Calculated properties

PtPd2NiSi4 (platinum palladium nickel silicide) (Pm), +1.5% biaxial strain in (001), no Poisson relaxation by PBE → calculated bandgap 0.00 eV
Al2AsSb (P-4m2) by GW (G0W0@PBE) → calculated bandgap 1.37 eV
In-Pb compound In3Pb (Cmmm) by PBEsol → calculated bandgap 0.00 eV
Ba2FeTaO6 (barium iron tantalum oxide) (P4/mmm), 12 GPa by r2SCAN → calculated bandgap 0.00 eV
Cd2MnSeTe2 (Imm2), -3% biaxial strain in (001), no Poisson relaxation by LDA → calculated bandgap 0.29 eV
GeSi3 (Cm), -1.5% uniaxial strain along [100] by GFN1-xTB (tight binding) → calculated bandgap 0.42 eV
AlBaHSi (P3m1), -1% biaxial strain parallel to (0001) by revPBE → calculated bandgap 0.78 eV
bromellite (BeO), -0.8% uniaxial strain parallel to [0001] by HSE06@PBE → calculated bandgap 9.54 eV; vs experimental value: unstrained BeO (P63mc): band gap 10.6 eV
Nb2TiCrN4 (niobium titanium chromium nitride) (P2/m), in the Hf2TiCrN4 lattice by PBEsol → calculated bandgap 0.00 eV
Ge3O8Si (C2), +2% uniaxial strain parallel to [100] by PBE → calculated bandgap 3.59 eV
Sr2ZrTiO6 (strontium zirconium titanium oxide) (I4/m) by mBJ → calculated bandgap 3.59 eV
Cd3S2Se2Zn (P3m1) by HSE06@PBE → calculated bandgap 1.71 eV
TiTa2NbN4 (titanium tantalum niobium nitride) (R3m), 2 GPa by r2SCAN → calculated bandgap 0.00 eV
NaAgSe (sodium silver selenide) (P4/nmm), -1.5% biaxial strain parallel to (001) by HSE06 → calculated bandgap 1.09 eV
SnSe (tin selenide), two-dimensional crystal, +1% equibiaxial in-plane strain by GLLB-SC → calculated bandgap 1.54 eV
Ti4CrN5 (Immm) by PBEsol → calculated bandgap 0.00 eV
PtS2Se2W (C2/m), 3 GPa by r2SCAN+rVV10 → calculated bandgap 0.00 eV
Sn2SSe (Pmn21) by r2SCAN+rVV10 → calculated bandgap 0.81 eV
KLiTa2O6 (Pmm2), -0.8% uniaxial strain along [010] by LAK → calculated bandgap 2.89 eV
Cd2Mn2SeTe3 (Cm), +1.5% biaxial strain in the (001) plane by LDA (remark: doubtful: the gap is so narrow that the bands may be crossed or inverted) → calculated bandgap 0.02 eV
Pb2HgSe3 (lead mercury selenide) (P-3m1) by PBE (remark: doubtful: the gap is so narrow that the bands may be crossed or inverted) → calculated bandgap 0.14 eV
InAl2N3 (P3m1) by HSE06@PBE → calculated bandgap 2.30 eV
PbSe (Pm-3m) by LDA (VWN) → calculated bandgap 0.00 eV; vs experimental value: PbSe (halite, Fm-3m): band gap 0.26 eV (298 K)
hcp Fe (P63/mmc), +3% uniaxial strain along [11-20], other dimensions held by rSCAN (remark: doubtful) → calculated bandgap 0.00 eV; vs experimental value: unstrained Fe (Im-3m): band gap 0 eV (a metal, no gap)